Calculated properties

Within PBEsol, TiNbIn2 [No. 123] is found to have a room-temperature resistivity of 17.6 μΩ-cm.
Within PBEsol, HfCuAl [P4/nmm] is found to have a room-temperature resistivity of 29.4 μΩ-cm.
ordered Al0.5Ga0.5Pd [No. 63] was studied in PBEsol, where its room-temperature resistivity equals 15.8 μΩ-cm.
RuNiRh [No. 107] was studied in PBEsol, where its room-temperature resistivity equals 11.2 μΩ-cm.
Within PBEsol, SrPd2GeP [No. 107] is found to have a room-temperature resistivity of 28.7 μΩ-cm.
PtIr [No. 59] was studied in r²SCAN, where its room-temperature resistivity equals 9.9 μΩ-cm.
Within r²SCAN, Sr2Ir2GaGe [P4mm] is found to have a room-temperature resistivity of 40.2 μΩ-cm.
Within PBEsol, ordered LuW0.5Mo0.5 [No. 99] (cell parameters taken from Sc2WMo) is found to have a room-temperature resistivity of 21.1 μΩ-cm.
Within PBEsol, ZrNb2W [No. 123] is found to have a room-temperature resistivity of 27.0 μΩ-cm.
MgZnSn [No. 216] was studied in PBEsol, where its room-temperature resistivity equals 13.0 μΩ-cm.
Within r²SCAN, HfZr3N [No. 221] (remark: doubtful: two programs disagree under PBEsol) is found to have a room-temperature resistivity of 31.1 μΩ-cm.
ZrRhCuSi2 [No. 119] was studied in r²SCAN, where its room-temperature resistivity equals 28.6 μΩ-cm.